Calculated properties

We ran HISS on P on C's site with added H near the interface of SiO2 on 4H-SiC(11-20) (2.1 Å into the 4H-SiC from interface 1) (remark: one site in one model; not checked against measurements) and found that its ΔE_rxn of passivation by atom exchange with molecular H2 (< 0 if exothermic, mid-gap Fermi level in 4H-SiC) is -0.27 eV.
When a Cr(Y) center in yttrium aluminum garnet (Y3Al5O12) (μ_i = μ_i(pure element) for every species) is calculated with HSE06 (remark: a hybrid suits this metal reservoir poorly; not checked against measurements), the formation energy for E_F in the middle of the band gap is 5.42 eV, the most stable charge state with the Fermi level at midgap is 0.00 e, the formation energy at the VBM for charge state +2 is 3.73 eV, the formation energy at the VBM for charge state +1 is 4.22 eV, the formation energy at the VBM for charge state 0 is 5.42 eV and the formation energy at the VBM for charge state -1 is 9.26 eV.
We ran HSE06 on an H-decorated V_Si near the Si2N2O/Si(001) interface (at a depth of 3.5 Å in the Si from interface 1) (remark: one site in one model; a broken-symmetry spin state; not checked against measurements) and found that its hydrogen binding energy at ε_F = ε_VBM(Si), taking interstitial H at a depth of 8.4 Å in Si as the reference (positive when binding is favourable) is 1.82 eV and its E_bind w.r.t. interstitial H lying 8.4 Å into the Si (mid-gap Fermi energy in Si, positive for exothermic binding) is 2.38 eV.
When a single silver adatom at the B-type step edge, with its triangular microfacet, on hafnium (0001) is calculated with RPBE, the E_step − E_terrace (adatom at the lower step edge) is -0.158 eV.